At the r2SCAN+rVV10 level, Sm2Hg2W3O12(SeO4) (P1) (remark: 4f moments left out) shows a magnetic moment of 0.0 μB/atom.